DFT results

Within r2SCAN+rVV10, the (01-12) surface plane of lithium protactinium oxide (LiPaO3) (R-3m) is found to have a surface energy per unit area of 0.88 J m⁻².
Within r2SCAN, Si, doped with 10^20.47 cm⁻³ Ga, grown at 1200 °C (remark: in holes, at the solubility limit) is found to have a log10 of the maximum achievable doping in cm⁻³ of 20.51.
NdTb2Ni2 (C2/m) was studied in r²SCAN, where its volume per atom equals 23.2 Å^3/atom.
barium rhodium germanide (BaRh2Ge2) (I4/mmm) was studied in GGA-PBE, where its magnetic moment per atom equals 0.00 μ_B/atom.